Calculated properties

NbPd<sub>15</sub>B<sub>8</sub> (Cm) by r²SCAN → shear modulus 42 GPa, Young's modulus 118 GPa
BaSiF<sub>6</sub> (barium silicofluoride) (F-43m) by an estimate of Ce³⁺'s light (r2SCAN+U ΔSCF and a learned potential's force constants, scaled to measurement) → estimated energy of Ce³⁺'s 5d-4f emission 5.12 eV
AgZn<sub>2</sub>AlTe<sub>4</sub> (I-42m) by derived from HSE06, and from the study of doping limits (r2SCAN+rVV10, against HSE06's band edges) → span between the two doping limits 0.83 eV
Hf<sub>3</sub>NiGe<sub>3</sub> (C2/m) by GGA-PBEsol → bulk modulus 156 GPa
Co<sub>3</sub>Ta<sub>4</sub>Se<sub>12</sub> (P-1) by r2SCAN+rVV10 → formation energy -0.74 eV per atom
MnMo<sub>2</sub>S<sub>4</sub> (C2/m), (20-1) surface plane by HSE06, as a correction to r2SCAN+rVV10 → ionisation energy by HSE06 5.09 eV, electron affinity by HSE06 at the most stable face 4.06 eV
sulvanite Cu3NbTe4 (P-43m) by r2SCAN+rVV10 → net magnetic moment 0.00 μB per atom
Ti<sub>5</sub>NbIr<sub>6</sub> (Immm), (100) surface plane by r²SCAN → surface energy 2.72 J/m²